Compound & Case & Functional & Remark & O 1s BE shift (initial state only) vs. mean O BE of the defect-free film [eV] & Defect-induced initial-state shift in the O 1s binding energy of the same atom [eV] \\
\hline
indium zinc oxide (amorphous, 2 In per 1 Zn) & O atom (bonded to 3 In and 1 Zn; 3.95 Å from the defect) at an O vacancy (charge 0; the missing O was bonded to 3 In; nearest metals In at 1.6 Å, In at 2.0 Å, In at 2.1 Å, Zn at 3.6 Å and Zn at 3.6 Å) & r2SCAN & not checked against measurements; a learned potential made the glass; with the core hole its sign may differ & 0.63 & 0.03 \\
amorphous oxide with a metal composition of In:Ga:Zn = 3:2:1 & O atom (bonded to 1 In and 2 Ga; 2.62 Å from the defect) at interstitial H (charge -1; as H on metal; nearest metals In at 1.8 Å, Ga at 2.0 Å, Zn at 2.0 Å, Ga at 2.8 Å and Ga at 3.1 Å) & r2SCAN & not checked against measurements; a learned potential made the glass; usually not the lowest form at this charge; without the cell's charged background, about 0.2 eV higher per unit of positive charge; with the core hole its sign may differ & 0.19 & -0.12 \\